First-principles data

Task: estimate the GGA-PBEsol result for PdPtSe4 [P2_1/c, #14].
Answer: mean nearest-neighbour (NN) distance of palladium for a coordination number of 6 2.555 Å and mean nearest-neighbour (NN) distance of platinum for a coordination number of 6 2.534 Å

Q: What does r²SCAN give for AgNi2Pd2Sn [Imm2, #44]?
A: The mean nearest-neighbour (NN) distance of palladium for a coordination number of 6 is 2.592 Å.